Relaxed structures from a DFT study of the reaction O-InEt2* + H2O → O-InEt(OH)* + C2H6 (co-reactant's ligand exchange; following O-H* + InEt3 → O-InEt2* + C2H6; the grafted In is bonded to one O and one OH of the surface) on hydroxylated rutile SnO2(110), with 4.7 terminal OH and 4.7 bridging OH per nm²

They can include metastable forms and reference structures, such as a clean host or a free molecule. Learned potentials proposed many of the starting structures, and made any amorphous part.

A slab (C4H35InO109Sn48), relaxed in r2SCAN+rVV10 with the first 90 atoms held:
197
Lattice="11.7086 0 0 4.0184 10.9974 0 0 0 32.5" pbc="T T F"
H 0.828 0.143 6.003
H 3.453 1.976 6.006
H 6.062 3.806 6
H 8.692 5.643 6.003
H 11.317 7.475 6.007
H 13.927 9.304 6.001
O 2.922 1.295 6.444
O 5.537 3.125 6.444
O 8.164 4.962 6.444
O 10.786 6.794 6.445
O 13.402 8.622 6.445
O 4.319 10.459 6.444
H 6.565 1.755 6.693
H 9.187 3.588 6.692
H 11.807 5.422 6.694
H 2.718 7.256 6.695
H 5.341 9.089 6.694
H 7.963 10.921 6.693
O 7.095 1.01 7.107
O 9.716 2.843 7.107
O 12.337 4.676 7.109
O 3.249 6.51 7.108
O 5.871 8.343 7.108
O 8.492 10.176 7.108
O 9.669 0.12 8.24
O 12.29 1.953 8.241
O 3.202 3.786 8.242
O 5.824 5.618 8.24
O 8.445 7.452 8.241
O 11.066 9.284 8.242
Sn 2.659 1.777 8.392
Sn 5.279 3.61 8.392
Sn 7.901 5.443 8.391
Sn 10.522 7.275 8.392
Sn 13.143 9.109 8.392
Sn 4.056 10.942 8.392
Sn 8.5 1.793 8.464
Sn 11.122 3.626 8.466
Sn 2.034 5.459 8.466
Sn 4.655 7.292 8.465
Sn 7.277 9.125 8.466
Sn 9.898 10.958 8.466
O 4.719 1.633 8.638
O 7.339 3.466 8.635
O 9.961 5.299 8.638
O 12.582 7.132 8.638
O 3.494 8.965 8.635
O 6.116 10.798 8.637
O 7.262 0.776 9.745
O 9.883 2.609 9.745
O 12.504 4.442 9.746
O 3.417 6.274 9.746
O 6.038 8.107 9.745
O 8.659 9.94 9.746
O 11.658 0.071 10.449
O 5.192 3.738 10.449
O 7.813 5.57 10.449
O 2.571 1.904 10.45
O 10.434 7.403 10.45
O 13.056 9.236 10.45
Sn 1.314 0.911 11.747
O 5.114 1.058 11.712
Sn 3.936 2.744 11.747
O 7.735 2.891 11.712
Sn 6.556 4.577 11.747
O 10.356 4.724 11.713
Sn 9.178 6.41 11.747
O 12.977 6.557 11.713
Sn 11.799 8.243 11.747
O 3.89 8.39 11.713
Sn 14.42 10.076 11.748
O 6.511 10.223 11.714
Sn 7.173 0.904 11.802
Sn 9.794 2.737 11.802
Sn 12.415 4.57 11.802
Sn 3.328 6.403 11.802
Sn 5.949 8.236 11.802
Sn 8.57 10.069 11.802
O 9.226 0.759 11.857
O 11.847 2.592 11.857
O 2.76 4.425 11.858
O 5.381 6.258 11.858
O 8.002 8.091 11.858
O 10.623 9.924 11.857
O 2.657 1.782 13.054
O 5.278 3.615 13.054
O 7.899 5.448 13.054
O 10.52 7.28 13.054
O 13.141 9.114 13.054
O 4.054 10.947 13.054
O 7.125 0.968 13.849
O 9.743 2.809 13.846
O 12.362 4.642 13.846
O 3.279 6.477 13.845
O 5.906 8.302 13.85
O 8.526 10.134 13.851
O 12.263 1.998 15.038
O 3.174 3.83 15.037
Sn 11.701 0.022 15.105
O 9.646 0.165 15.059
Sn 2.609 1.849 15.099
Sn 5.225 3.681 15.104
Sn 7.85 5.516 15.096
Sn 13.708 5.509 15.148
O 5.795 5.662 15.056
Sn 10.473 7.349 15.099
O 8.42 7.496 15.051
Sn 13.093 9.183 15.097
O 11.038 9.328 15.05
Sn 5.841 0.009 15.162
O 4.669 1.694 15.178
Sn 8.465 1.845 15.151
O 7.285 3.531 15.188
Sn 11.088 3.677 15.155
O 9.909 5.364 15.188
O 12.53 7.196 15.185
Sn 4.623 7.347 15.152
O 3.445 9.033 15.188
Sn 7.248 9.179 15.158
O 6.067 10.859 15.181
O 9.827 2.688 16.445
O 3.358 6.358 16.441
O 7.204 0.855 16.451
O 12.453 4.521 16.453
O 5.986 8.197 16.456
O 8.593 10.028 16.475
O 2.534 1.952 17.141
O 11.652 0.139 17.167
O 5.13 3.777 17.16
O 7.765 5.641 17.151
O 10.387 7.474 17.157
O 13.01 9.299 17.151
O 5.067 1.107 18.329
O 7.685 2.95 18.254
O 10.307 4.788 18.265
O 12.925 6.62 18.284
O 3.844 8.452 18.257
Sn 6.52 4.615 18.414
Sn 9.148 6.453 18.426
Sn 11.769 8.289 18.437
Sn 14.396 10.127 18.411
O 6.476 10.27 18.394
Sn 1.307 0.98 18.475
Sn 7.135 0.969 18.504
Sn 3.878 2.777 18.464
Sn 9.742 2.811 18.501
Sn 12.371 4.633 18.514
Sn 3.277 6.475 18.491
Sn 5.903 8.289 18.508
O 9.212 0.799 18.629
O 11.802 2.636 18.648
O 2.738 4.487 18.648
O 5.352 6.281 18.614
O 10.61 9.957 18.646
Sn 8.528 10.142 18.551
O 7.981 8.125 18.68
O 2.646 1.809 19.773
O 5.324 3.58 19.787
O 7.928 5.41 19.795
O 10.545 7.236 19.805
O 13.177 9.086 19.787
O 4.062 10.907 19.797
H 5.851 2.845 20.207
H 8.457 4.653 20.194
H 11.081 6.486 20.206
H 13.705 8.351 20.209
H 4.562 10.181 20.243
O 6.953 1.446 20.458
O 9.467 3.285 20.453
O 12.1 5.108 20.465
O 3.073 6.972 20.451
O 5.548 8.549 20.49
O 8.482 10.445 20.582
H 4.835 7.933 20.743
H 6.472 0.744 20.918
H 8.917 2.607 20.873
H 11.566 4.425 20.895
H 2.599 6.283 20.937
H 8.36 9.581 21.071
H 6.939 8.254 21.483
In 3.263 0.967 21.691
H 3.694 4.208 21.651
H 8.258 7.464 21.656
H 11.756 1.548 21.808
O 7.821 8.278 21.925
H 5.523 2.527 22.236
H 5.16 10.249 22.195
C 1.501 0.161 22.673
C 4.521 2.459 22.658
C 3.823 3.822 22.664
C 12.116 1.226 22.787
H 2.833 3.771 23.124
H 4.4 4.566 23.223
H 11.248 0.851 23.34
H 12.47 2.115 23.315
H 4.644 2.091 23.682
H 5.869 10.859 23.666

A slab (C4H35InO109Sn48), relaxed in r2SCAN+rVV10 with the first 90 atoms held:
197
Lattice="11.7086 0 0 4.0184 10.9974 0 0 0 32.5" pbc="T T F"
H 0.828 0.143 6.003
H 3.453 1.976 6.006
H 6.062 3.806 6
H 8.692 5.643 6.003
H 11.317 7.475 6.007
H 13.927 9.304 6.001
O 2.922 1.295 6.444
O 5.537 3.125 6.444
O 8.164 4.962 6.444
O 10.786 6.794 6.445
O 13.402 8.622 6.445
O 4.319 10.459 6.444
H 6.565 1.755 6.693
H 9.187 3.588 6.692
H 11.807 5.422 6.694
H 2.718 7.256 6.695
H 5.341 9.089 6.694
H 7.963 10.921 6.693
O 7.095 1.01 7.107
O 9.716 2.843 7.107
O 12.337 4.676 7.109
O 3.249 6.51 7.108
O 5.871 8.343 7.108
O 8.492 10.176 7.108
O 9.669 0.12 8.24
O 12.29 1.953 8.241
O 3.202 3.786 8.242
O 5.824 5.618 8.24
O 8.445 7.452 8.241
O 11.066 9.284 8.242
Sn 2.659 1.777 8.392
Sn 5.279 3.61 8.392
Sn 7.901 5.443 8.391
Sn 10.522 7.275 8.392
Sn 13.143 9.109 8.392
Sn 4.056 10.942 8.392
Sn 8.5 1.793 8.464
Sn 11.122 3.626 8.466
Sn 2.034 5.459 8.466
Sn 4.655 7.292 8.465
Sn 7.277 9.125 8.466
Sn 9.898 10.958 8.466
O 4.719 1.633 8.638
O 7.339 3.466 8.635
O 9.961 5.299 8.638
O 12.582 7.132 8.638
O 3.494 8.965 8.635
O 6.116 10.798 8.637
O 7.262 0.776 9.745
O 9.883 2.609 9.745
O 12.504 4.442 9.746
O 3.417 6.274 9.746
O 6.038 8.107 9.745
O 8.659 9.94 9.746
O 11.658 0.071 10.449
O 5.192 3.738 10.449
O 7.813 5.57 10.449
O 2.571 1.904 10.45
O 10.434 7.403 10.45
O 13.056 9.236 10.45
Sn 1.314 0.911 11.747
O 5.114 1.058 11.712
Sn 3.936 2.744 11.747
O 7.735 2.891 11.712
Sn 6.556 4.577 11.747
O 10.356 4.724 11.713
Sn 9.178 6.41 11.747
O 12.977 6.557 11.713
Sn 11.799 8.243 11.747
O 3.89 8.39 11.713
Sn 14.42 10.076 11.748
O 6.511 10.223 11.714
Sn 7.173 0.904 11.802
Sn 9.794 2.737 11.802
Sn 12.415 4.57 11.802
Sn 3.328 6.403 11.802
Sn 5.949 8.236 11.802
Sn 8.57 10.069 11.802
O 9.226 0.759 11.857
O 11.847 2.592 11.857
O 2.76 4.425 11.858
O 5.381 6.258 11.858
O 8.002 8.091 11.858
O 10.623 9.924 11.857
O 2.657 1.782 13.054
O 5.278 3.615 13.054
O 7.899 5.448 13.054
O 10.52 7.28 13.054
O 13.141 9.114 13.054
O 4.054 10.947 13.054
O 7.126 0.967 13.849
O 9.743 2.809 13.846
O 12.362 4.642 13.846
O 3.279 6.477 13.845
O 5.906 8.302 13.849
O 8.526 10.134 13.851
O 12.263 1.998 15.041
O 3.174 3.83 15.039
Sn 11.701 0.021 15.107
O 9.647 0.165 15.06
Sn 2.609 1.849 15.099
Sn 5.225 3.681 15.104
Sn 7.85 5.516 15.096
Sn 13.708 5.51 15.147
O 5.795 5.662 15.057
Sn 10.473 7.349 15.099
O 8.42 7.496 15.052
Sn 13.094 9.183 15.098
O 11.039 9.328 15.052
Sn 5.842 0.009 15.162
O 4.669 1.694 15.178
Sn 8.464 1.845 15.15
O 7.285 3.531 15.188
Sn 11.088 3.677 15.154
O 9.909 5.364 15.188
O 12.531 7.197 15.186
Sn 4.623 7.347 15.152
O 3.446 9.033 15.189
Sn 7.248 9.178 15.156
O 6.067 10.858 15.182
O 9.827 2.687 16.445
O 3.357 6.359 16.441
O 7.204 0.855 16.452
O 12.453 4.521 16.451
O 5.986 8.198 16.455
O 8.592 10.028 16.474
O 2.534 1.95 17.142
O 11.652 0.136 17.172
O 5.13 3.774 17.16
O 7.765 5.64 17.15
O 10.389 7.473 17.156
O 13.013 9.299 17.153
O 5.068 1.106 18.328
O 7.686 2.95 18.257
O 10.307 4.788 18.262
O 12.926 6.619 18.285
O 3.844 8.452 18.263
Sn 6.519 4.614 18.414
Sn 9.149 6.453 18.423
Sn 11.77 8.288 18.436
Sn 14.397 10.127 18.418
O 6.476 10.269 18.399
Sn 1.306 0.979 18.477
Sn 7.135 0.968 18.505
Sn 3.878 2.775 18.465
Sn 9.743 2.811 18.5
Sn 12.371 4.633 18.512
Sn 3.277 6.474 18.491
Sn 5.904 8.287 18.507
Sn 8.529 10.141 18.548
O 9.212 0.799 18.633
O 11.802 2.637 18.641
O 2.737 4.485 18.649
O 5.351 6.279 18.608
O 10.612 9.957 18.643
O 7.983 8.125 18.675
O 2.645 1.805 19.773
O 5.323 3.58 19.787
O 7.927 5.411 19.793
O 10.545 7.235 19.803
O 13.176 9.085 19.79
O 4.061 10.915 19.81
H 5.85 2.845 20.206
H 8.457 4.654 20.192
H 11.082 6.484 20.202
H 13.704 8.35 20.212
H 4.556 10.196 20.27
O 6.946 1.445 20.46
O 9.469 3.29 20.452
O 12.092 5.105 20.462
O 3.075 6.968 20.452
O 5.562 8.528 20.49
O 8.494 10.444 20.578
H 4.845 7.916 20.739
H 6.461 0.743 20.915
H 8.921 2.612 20.874
H 11.542 4.427 20.88
H 2.608 6.275 20.94
H 8.374 9.578 21.065
H 6.965 8.228 21.461
H 3.573 4.165 21.586
In 3.249 0.944 21.687
H 8.292 7.456 21.652
O 7.841 8.266 21.912
H 5.46 2.564 22.241
H 0.668 0.486 22.398
H 5.532 9.94 22.399
C 3.718 3.82 22.612
C 4.455 2.479 22.653
C 5.606 10.982 22.708
H 2.73 3.756 23.077
H 4.272 4.602 23.142
H 4.574 2.141 23.687
C 1.787 0.097 24.22
H 1.868 1.136 24.547
H 6.71 10.579 24.55
H 4.968 10.652 24.768

A slab (C4H35InO109Sn48), relaxed in r2SCAN+rVV10 with the first 90 atoms held:
197
Lattice="11.7086 0 0 4.0184 10.9974 0 0 0 32.5" pbc="T T F"
H 0.828 0.143 6.003
H 3.453 1.976 6.006
H 6.062 3.806 6
H 8.692 5.643 6.003
H 11.317 7.475 6.007
H 13.927 9.304 6.001
O 2.922 1.295 6.444
O 5.537 3.125 6.444
O 8.164 4.962 6.444
O 10.786 6.794 6.445
O 13.402 8.622 6.445
O 4.319 10.459 6.444
H 6.565 1.755 6.693
H 9.187 3.588 6.692
H 11.807 5.422 6.694
H 2.718 7.256 6.695
H 5.341 9.089 6.694
H 7.963 10.921 6.693
O 7.095 1.01 7.107
O 9.716 2.843 7.107
O 12.337 4.676 7.109
O 3.249 6.51 7.108
O 5.871 8.343 7.108
O 8.492 10.176 7.108
O 9.669 0.12 8.24
O 12.29 1.953 8.241
O 3.202 3.786 8.242
O 5.824 5.618 8.24
O 8.445 7.452 8.241
O 11.066 9.284 8.242
Sn 2.659 1.777 8.392
Sn 5.279 3.61 8.392
Sn 7.901 5.443 8.391
Sn 10.522 7.275 8.392
Sn 13.143 9.109 8.392
Sn 4.056 10.942 8.392
Sn 8.5 1.793 8.464
Sn 11.122 3.626 8.466
Sn 2.034 5.459 8.466
Sn 4.655 7.292 8.465
Sn 7.277 9.125 8.466
Sn 9.898 10.958 8.466
O 4.719 1.633 8.638
O 7.339 3.466 8.635
O 9.961 5.299 8.638
O 12.582 7.132 8.638
O 3.494 8.965 8.635
O 6.116 10.798 8.637
O 7.262 0.776 9.745
O 9.883 2.609 9.745
O 12.504 4.442 9.746
O 3.417 6.274 9.746
O 6.038 8.107 9.745
O 8.659 9.94 9.746
O 11.658 0.071 10.449
O 5.192 3.738 10.449
O 7.813 5.57 10.449
O 2.571 1.904 10.45
O 10.434 7.403 10.45
O 13.056 9.236 10.45
Sn 1.314 0.911 11.747
O 5.114 1.058 11.712
Sn 3.936 2.744 11.747
O 7.735 2.891 11.712
Sn 6.556 4.577 11.747
O 10.356 4.724 11.713
Sn 9.178 6.41 11.747
O 12.977 6.557 11.713
Sn 11.799 8.243 11.747
O 3.89 8.39 11.713
Sn 14.42 10.076 11.748
O 6.511 10.223 11.714
Sn 7.173 0.904 11.802
Sn 9.794 2.737 11.802
Sn 12.415 4.57 11.802
Sn 3.328 6.403 11.802
Sn 5.949 8.236 11.802
Sn 8.57 10.069 11.802
O 9.226 0.759 11.857
O 11.847 2.592 11.857
O 2.76 4.425 11.858
O 5.381 6.258 11.858
O 8.002 8.091 11.858
O 10.623 9.924 11.857
O 2.657 1.782 13.054
O 5.278 3.615 13.054
O 7.899 5.448 13.054
O 10.52 7.28 13.054
O 13.141 9.114 13.054
O 4.054 10.947 13.054
O 9.741 2.807 13.846
O 12.365 4.645 13.846
O 3.275 6.477 13.846
O 5.903 8.303 13.847
O 8.525 10.135 13.848
O 7.129 0.97 13.85
O 12.265 1.998 15.039
O 3.175 3.832 15.037
O 8.418 7.498 15.046
O 11.04 9.327 15.05
Sn 11.7 0.023 15.106
O 9.643 0.165 15.06
Sn 2.61 1.851 15.1
Sn 5.225 3.681 15.106
Sn 7.849 5.517 15.097
O 5.793 5.661 15.055
Sn 4.62 7.345 15.148
Sn 10.472 7.348 15.098
Sn 13.094 9.183 15.098
Sn 5.846 0.01 15.153
O 4.67 1.694 15.182
Sn 8.463 1.846 15.162
O 7.284 3.531 15.186
Sn 11.089 3.678 15.15
O 9.908 5.364 15.187
Sn 13.709 5.511 15.156
O 12.53 7.197 15.19
O 3.444 9.033 15.191
Sn 7.246 9.18 15.154
O 6.067 10.86 15.178
O 9.835 2.687 16.444
O 5.981 8.192 16.447
O 7.195 0.848 16.462
O 12.454 4.516 16.452
O 3.362 6.362 16.45
O 8.603 10.031 16.462
O 2.541 1.959 17.143
O 7.759 5.647 17.147
O 11.646 0.139 17.165
O 5.126 3.775 17.167
O 10.381 7.478 17.153
O 13.01 9.303 17.157
O 7.684 2.955 18.209
O 10.312 4.794 18.262
O 12.922 6.62 18.269
O 3.845 8.454 18.287
O 6.475 10.279 18.318
O 5.063 1.094 18.396
Sn 6.521 4.616 18.416
Sn 9.146 6.451 18.431
Sn 11.766 8.286 18.423
Sn 14.397 10.13 18.422
Sn 1.306 0.982 18.465
Sn 7.138 0.979 18.52
Sn 3.877 2.78 18.477
Sn 9.738 2.816 18.5
Sn 12.37 4.635 18.513
Sn 3.276 6.478 18.508
Sn 5.905 8.294 18.493
Sn 8.519 10.132 18.525
O 9.218 0.796 18.622
O 5.352 6.292 18.646
O 7.983 8.122 18.633
O 11.801 2.638 18.651
O 2.737 4.487 18.652
O 10.596 9.958 18.691
O 2.642 1.806 19.776
O 5.325 3.581 19.793
O 7.926 5.401 19.781
O 10.55 7.249 19.8
O 13.161 9.079 19.807
O 4.078 10.899 19.793
H 5.855 2.857 20.227
H 8.461 4.648 20.188
H 11.078 6.501 20.21
H 13.702 8.327 20.201
H 4.6 10.169 20.217
O 7.044 1.534 20.446
O 9.438 3.28 20.443
O 12.113 5.121 20.463
O 3.008 6.961 20.46
O 5.72 8.722 20.464
O 8.228 10.225 20.598
H 8.81 2.628 20.801
H 7.575 9.518 20.771
H 11.597 4.437 20.914
H 2.466 6.283 20.89
H 5.223 8.026 20.917
H 6.929 0.763 21.049
H 11.499 9.68 21.446
H 9.977 9.912 21.445
H 11.774 1.732 21.63
In 3.244 0.98 21.702
H 3.882 4.18 21.864
O 10.805 10.205 21.862
H 5.631 2.337 22.184
H 5.018 10.425 22.244
C 12.083 1.481 22.646
C 1.402 0.346 22.669
C 4.661 2.306 22.675
C 4.057 3.704 22.832
H 12.475 2.393 23.105
H 11.176 1.211 23.197
H 3.102 3.681 23.364
H 4.723 4.363 23.398
H 1.69 0.11 23.698
H 4.827 1.847 23.654

A slab (C4H35InO109Sn48), relaxed in r2SCAN+rVV10 with the first 90 atoms held:
197
Lattice="11.7086 0 0 4.0184 10.9974 0 0 0 32.5" pbc="T T F"
H 0.828 0.143 6.003
H 3.453 1.976 6.006
H 6.062 3.806 6
H 8.692 5.643 6.003
H 11.317 7.475 6.007
H 13.927 9.304 6.001
O 2.922 1.295 6.444
O 5.537 3.125 6.444
O 8.164 4.962 6.444
O 10.786 6.794 6.445
O 13.402 8.622 6.445
O 4.319 10.459 6.444
H 6.565 1.755 6.693
H 9.187 3.588 6.692
H 11.807 5.422 6.694
H 2.718 7.256 6.695
H 5.341 9.089 6.694
H 7.963 10.921 6.693
O 7.095 1.01 7.107
O 9.716 2.843 7.107
O 12.337 4.676 7.109
O 3.249 6.51 7.108
O 5.871 8.343 7.108
O 8.492 10.176 7.108
O 9.669 0.12 8.24
O 12.29 1.953 8.241
O 3.202 3.786 8.242
O 5.824 5.618 8.24
O 8.445 7.452 8.241
O 11.066 9.284 8.242
Sn 2.659 1.777 8.392
Sn 5.279 3.61 8.392
Sn 7.901 5.443 8.391
Sn 10.522 7.275 8.392
Sn 13.143 9.109 8.392
Sn 4.056 10.942 8.392
Sn 8.5 1.793 8.464
Sn 11.122 3.626 8.466
Sn 2.034 5.459 8.466
Sn 4.655 7.292 8.465
Sn 7.277 9.125 8.466
Sn 9.898 10.958 8.466
O 4.719 1.633 8.638
O 7.339 3.466 8.635
O 9.961 5.299 8.638
O 12.582 7.132 8.638
O 3.494 8.965 8.635
O 6.116 10.798 8.637
O 7.262 0.776 9.745
O 9.883 2.609 9.745
O 12.504 4.442 9.746
O 3.417 6.274 9.746
O 6.038 8.107 9.745
O 8.659 9.94 9.746
O 11.658 0.071 10.449
O 5.192 3.738 10.449
O 7.813 5.57 10.449
O 2.571 1.904 10.45
O 10.434 7.403 10.45
O 13.056 9.236 10.45
Sn 1.314 0.911 11.747
O 5.114 1.058 11.712
Sn 3.936 2.744 11.747
O 7.735 2.891 11.712
Sn 6.556 4.577 11.747
O 10.356 4.724 11.713
Sn 9.178 6.41 11.747
O 12.977 6.557 11.713
Sn 11.799 8.243 11.747
O 3.89 8.39 11.713
Sn 14.42 10.076 11.748
O 6.511 10.223 11.714
Sn 7.173 0.904 11.802
Sn 9.794 2.737 11.802
Sn 12.415 4.57 11.802
Sn 3.328 6.403 11.802
Sn 5.949 8.236 11.802
Sn 8.57 10.069 11.802
O 9.226 0.759 11.857
O 11.847 2.592 11.857
O 2.76 4.425 11.858
O 5.381 6.258 11.858
O 8.002 8.091 11.858
O 10.623 9.924 11.857
O 2.657 1.782 13.054
O 5.278 3.615 13.054
O 7.899 5.448 13.054
O 10.52 7.28 13.054
O 13.141 9.114 13.054
O 4.054 10.947 13.054
O 7.128 0.965 13.846
O 9.745 2.808 13.845
O 12.365 4.643 13.847
O 3.281 6.477 13.849
O 8.525 10.131 13.85
O 5.905 8.298 13.851
O 12.265 1.998 15.043
O 3.174 3.829 15.041
Sn 11.703 0.021 15.104
O 9.648 0.166 15.06
Sn 2.611 1.848 15.102
Sn 8.464 1.846 15.147
Sn 5.224 3.681 15.109
Sn 7.849 5.513 15.096
O 5.793 5.662 15.063
Sn 10.472 7.346 15.097
O 8.418 7.493 15.052
Sn 13.097 9.183 15.092
O 11.04 9.326 15.056
Sn 5.844 0.008 15.156
O 4.67 1.693 15.179
O 7.282 3.53 15.184
Sn 11.09 3.678 15.153
O 9.909 5.361 15.185
Sn 13.71 5.51 15.151
O 12.531 7.196 15.189
Sn 4.624 7.349 15.161
O 3.448 9.033 15.181
Sn 7.244 9.174 15.156
O 6.068 10.858 15.182
O 7.199 0.866 16.445
O 9.824 2.692 16.442
O 3.36 6.357 16.45
O 12.454 4.519 16.455
O 5.981 8.209 16.469
O 8.592 10.024 16.462
O 2.538 1.948 17.148
O 7.76 5.628 17.149
O 13.037 9.289 17.139
O 11.66 0.131 17.167
O 5.121 3.778 17.172
O 10.385 7.458 17.153
O 5.053 1.094 18.335
O 7.676 2.949 18.253
O 10.309 4.791 18.276
O 12.926 6.611 18.287
O 3.846 8.454 18.266
Sn 6.51 4.616 18.423
Sn 9.139 6.445 18.427
Sn 11.782 8.282 18.406
Sn 14.395 10.134 18.415
O 6.504 10.28 18.434
Sn 1.306 0.978 18.475
Sn 7.128 0.971 18.5
Sn 3.875 2.768 18.487
Sn 9.731 2.816 18.494
Sn 12.372 4.626 18.516
Sn 3.28 6.479 18.502
Sn 5.903 8.303 18.535
Sn 8.552 10.119 18.525
O 9.207 0.803 18.633
O 11.788 2.632 18.643
O 10.643 9.955 18.558
O 2.741 4.488 18.664
O 5.354 6.296 18.655
O 7.971 8.109 18.654
O 2.607 1.832 19.785
O 5.321 3.569 19.802
O 7.918 5.404 19.785
O 10.539 7.27 19.797
O 13.17 9.085 19.778
O 4.064 10.902 19.801
H 5.856 2.828 20.208
H 8.444 4.651 20.195
H 11.063 6.533 20.219
H 13.701 8.349 20.199
H 4.559 10.129 20.193
O 9.442 3.297 20.445
O 6.902 1.424 20.458
O 12.107 5.074 20.475
O 3.048 6.975 20.461
O 5.509 8.691 20.506
O 8.76 10.22 20.553
H 4.88 8.022 20.827
H 9.174 9.396 20.839
H 6.347 0.734 20.854
H 8.906 2.614 20.876
H 11.507 4.422 20.869
H 2.545 6.293 20.926
H 11.366 2.092 21.38
H 7.557 10.484 21.496
H 6.12 9.96 21.669
H 4.076 4.613 21.826
In 2.282 1.847 21.96
O 6.716 10.65 22.028
H 4.95 2.252 22.18
C 11.868 1.925 22.333
H 11.583 0.921 22.659
C 4.118 2.646 22.769
C 4.155 4.174 22.822
H 11.746 3.984 23.064
H 5.092 4.54 23.255
C 11.45 2.975 23.362
H 3.341 4.577 23.43
H 10.365 2.987 23.501
H 4.221 2.219 23.77
H 11.899 2.791 24.341

A slab (C4H33InO108Sn48), relaxed in r2SCAN+rVV10 with the first 90 atoms held:
194
Lattice="11.7086 0 0 4.0184 10.9974 0 0 0 32.5" pbc="T T F"
H 0.828 0.143 6.003
H 3.453 1.976 6.006
H 6.062 3.806 6
H 8.692 5.643 6.003
H 11.317 7.475 6.007
H 13.927 9.304 6.001
O 2.922 1.295 6.444
O 5.537 3.125 6.444
O 8.164 4.962 6.444
O 10.786 6.794 6.445
O 13.402 8.622 6.445
O 4.319 10.459 6.444
H 6.565 1.755 6.693
H 9.187 3.588 6.692
H 11.807 5.422 6.694
H 2.718 7.256 6.695
H 5.341 9.089 6.694
H 7.963 10.921 6.693
O 7.095 1.01 7.107
O 9.716 2.843 7.107
O 12.337 4.676 7.109
O 3.249 6.51 7.108
O 5.871 8.343 7.108
O 8.492 10.176 7.108
O 9.669 0.12 8.24
O 12.29 1.953 8.241
O 3.202 3.786 8.242
O 5.824 5.618 8.24
O 8.445 7.452 8.241
O 11.066 9.284 8.242
Sn 2.659 1.777 8.392
Sn 5.279 3.61 8.392
Sn 7.901 5.443 8.391
Sn 10.522 7.275 8.392
Sn 13.143 9.109 8.392
Sn 4.056 10.942 8.392
Sn 8.5 1.793 8.464
Sn 11.122 3.626 8.466
Sn 2.034 5.459 8.466
Sn 4.655 7.292 8.465
Sn 7.277 9.125 8.466
Sn 9.898 10.958 8.466
O 4.719 1.633 8.638
O 7.339 3.466 8.635
O 9.961 5.299 8.638
O 12.582 7.132 8.638
O 3.494 8.965 8.635
O 6.116 10.798 8.637
O 7.262 0.776 9.745
O 9.883 2.609 9.745
O 12.504 4.442 9.746
O 3.417 6.274 9.746
O 6.038 8.107 9.745
O 8.659 9.94 9.746
O 11.658 0.071 10.449
O 5.192 3.738 10.449
O 7.813 5.57 10.449
O 2.571 1.904 10.45
O 10.434 7.403 10.45
O 13.056 9.236 10.45
Sn 1.314 0.911 11.747
O 5.114 1.058 11.712
Sn 3.936 2.744 11.747
O 7.735 2.891 11.712
Sn 6.556 4.577 11.747
O 10.356 4.724 11.713
Sn 9.178 6.41 11.747
O 12.977 6.557 11.713
Sn 11.799 8.243 11.747
O 3.89 8.39 11.713
Sn 14.42 10.076 11.748
O 6.511 10.223 11.714
Sn 7.173 0.904 11.802
Sn 9.794 2.737 11.802
Sn 12.415 4.57 11.802
Sn 3.328 6.403 11.802
Sn 5.949 8.236 11.802
Sn 8.57 10.069 11.802
O 9.226 0.759 11.857
O 11.847 2.592 11.857
O 2.76 4.425 11.858
O 5.381 6.258 11.858
O 8.002 8.091 11.858
O 10.623 9.924 11.857
O 2.657 1.782 13.054
O 5.278 3.615 13.054
O 7.899 5.448 13.054
O 10.52 7.28 13.054
O 13.141 9.114 13.054
O 4.054 10.947 13.054
O 7.127 0.971 13.849
O 9.742 2.808 13.846
O 12.364 4.643 13.847
O 3.278 6.476 13.846
O 5.904 8.303 13.848
O 8.524 10.135 13.849
O 12.263 1.999 15.04
O 3.176 3.831 15.039
O 11.039 9.328 15.047
Sn 11.699 0.022 15.104
O 9.643 0.165 15.058
Sn 2.609 1.85 15.097
Sn 5.225 3.681 15.105
Sn 7.85 5.517 15.097
O 5.795 5.66 15.057
Sn 10.473 7.349 15.101
O 8.419 7.498 15.05
Sn 13.093 9.183 15.099
Sn 5.844 0.01 15.153
O 4.67 1.694 15.182
Sn 8.464 1.846 15.155
O 7.285 3.53 15.19
Sn 11.088 3.678 15.153
O 9.909 5.365 15.188
Sn 13.709 5.51 15.154
O 12.531 7.197 15.188
Sn 4.621 7.345 15.15
O 3.444 9.032 15.191
Sn 7.246 9.179 15.157
O 6.066 10.859 15.178
O 9.825 2.691 16.446
O 3.362 6.358 16.448
O 5.986 8.189 16.45
O 7.196 0.853 16.457
O 12.452 4.518 16.452
O 8.603 10.031 16.466
O 2.54 1.957 17.139
O 11.642 0.141 17.161
O 5.133 3.772 17.166
O 7.765 5.639 17.151
O 10.386 7.478 17.158
O 13.004 9.305 17.155
O 7.679 2.945 18.261
O 10.309 4.789 18.267
O 12.924 6.619 18.276
O 3.848 8.451 18.27
O 6.476 10.279 18.318
O 5.066 1.1 18.39
Sn 6.52 4.618 18.417
Sn 9.149 6.452 18.433
Sn 11.769 8.288 18.441
Sn 14.398 10.125 18.417
Sn 1.304 0.979 18.46
Sn 7.139 0.964 18.511
Sn 3.875 2.781 18.467
Sn 9.741 2.812 18.502
Sn 12.371 4.634 18.513
Sn 3.277 6.479 18.505
Sn 5.906 8.295 18.5
Sn 8.519 10.136 18.533
O 9.215 0.797 18.627
O 11.802 2.635 18.643
O 2.738 4.487 18.647
O 5.354 6.289 18.64
O 7.984 8.124 18.653
O 10.596 9.958 18.685
O 2.634 1.814 19.769
O 5.315 3.588 19.794
O 7.924 5.401 19.785
O 10.55 7.237 19.801
O 13.179 9.082 19.79
O 4.081 10.896 19.789
H 5.834 2.864 20.227
H 8.454 4.655 20.197
H 11.079 6.491 20.212
H 13.71 8.34 20.206
H 4.602 10.16 20.208
O 7.006 1.445 20.471
O 9.472 3.276 20.455
O 12.114 5.103 20.466
O 3.033 6.956 20.46
O 5.679 8.708 20.466
O 8.261 10.299 20.592
H 7.727 9.522 20.832
H 8.906 2.6 20.859
H 11.578 4.422 20.899
H 2.498 6.279 20.898
H 5.134 8.022 20.88
H 6.654 0.714 20.993
In 3.217 0.985 21.688
H 11.752 1.7 21.679
H 3.741 4.178 21.753
H 5.568 2.428 22.182
H 5.041 10.383 22.231
C 1.403 0.303 22.676
C 12.056 1.412 22.688
C 4.587 2.375 22.651
C 3.932 3.757 22.741
H 11.149 1.095 23.215
H 12.418 2.313 23.191
H 2.978 3.72 23.273
H 4.57 4.468 23.276
H 1.705 0.052 23.697
H 4.747 1.964 23.653
